DFT results

Compound	Space group	Case	Method	Remark	Result
PtZn₇ intermetallic	Fm-3m, No. 225	ε_biax = +1% in the (110) plane	r²SCAN	doubtful: the k-mesh, or the interpolation on it, may be too coarse	volume 14.2 Å³ per atom
MnCo3	P63/mmc	-1% biaxial strain in the (0001) plane	MACE-MPA-0 (machine-learned potential)	-	volume 10.9 Å³ per atom
BaNiO₈Te₂	R-3, No. 148	-	r²SCAN	-	volume 14.6 Å³ per atom
rhombohedral Bi	R-3m, No. 166	ε_biax = -2% in the (10-10) plane	WC	-	electronic density of states near the Fermi level (within about 0.2 eV) 0.115 states/eV per atom
barium zirconium fluoride BaZrF₆	Fm-3m, No. 225	-	HSE06	-	theoretical energy band gap 9.19 eV
GeSi₅	P2/c, No. 13	-	r²SCAN	-	heat of formation 0.00 eV/atom
CsHgN₃O₆	R3, No. 146	-	r²SCAN	-	average electron effective mass 0.45 m_0
titanium niobium silicide TiNbSi₄	C2/m, No. 12	ε_biax = +1.5% in the (001) plane	r²SCAN	-	volume 14.9 Å³ per atom